[GGA-PBEsol] H-covered Si(001)-2×1, band of the Ge-H stretch of GeH2 bonded to two Si (the higher in wavenumber of 2 such; one mode per cell) at the reacting site before the step H* + H* → H2(g) (with both atoms from the first of two neighbouring top atoms that aren't dimerised (SiH-H and GeH-H); each site atom also has an outer H), 2.4 nm² cell: average interatomic distance in the bonds that stretch = 1.540 angstrom
[rev-vdW-DF2] low-cristobalite SiO2(101) (single-silanol coverage: 4.9 nm⁻²), band of the Si-O stretch of O bonded to Ru and Si (one mode per cell) at the reacting site after the step O-H* + Ru(EtCp)(dmpd) → O-Ru(EtCp)* + Hdmpd (dmpd = 2,4-dimethylpentadienyl), 1.6 nm² cell (remark: the product may have lower forms): average interatomic distance in the bonds that stretch = 1.605 angstrom
[GGA-PBEsol] β-Si3N4(0001) with NH2 and NH coverages of 6.0 and 6.0 nm⁻², band of the antisymmetric N-H stretch of weakly hydrogen-bonded NH2 bonded to Si (4 modes per cell) at the reacting site after the step N-H* + MoF6 → N-MoF5* + HF, 1.5 nm² cell (remark: the product may have lower forms): average interatomic distance in the bonds that stretch = 1.021 angstrom